crystal	space group	method	result
CaTbGe$_{3}$	P2$_{1}$/m	r²SCAN	formation energy from the elements -0.69 eV atom⁻¹
Ba7Ir2O13	P-1	r²SCAN	formation energy from the elements -2.27 eV atom⁻¹
Sr$_{8}$SiBi$_{2}$Te$_{3}$	C2	HSE06	calculated minimum direct band gap 1.49 eV; calculated electronic band gap E$_{g}$ with SOC included 1.31 eV
Ba2RuN4	Pnma	r2SCAN+rVV10	mass per unit volume 5.77 g/cm^3; decomposition energy ΔE$_{d}$ (compound minus competing phases) 70 meV/atom; cohesive energy per atom 4.91 eV atom⁻¹
gallium(II) sulfide (GaS)	R$\bar{3}$m	r²SCAN	net magnetic moment μ 0.00 μB per atom
spinel magnesium orthogermanate (310) surface	-	r²SCAN	surface energy 2.00 J/m^2
SrCaBe$_{3}$O$_{5}$	P3	r2SCAN+rVV10	mass per unit volume 3.29 g/cm^3; cohesive energy per atom 6.01 eV atom⁻¹
dicalcium ferrite (Ca$_{2}$Fe$_{2}$O$_{5}$)	R$\bar{3}$m	r2SCAN+U	net magnetic moment μ 0.00 μB per atom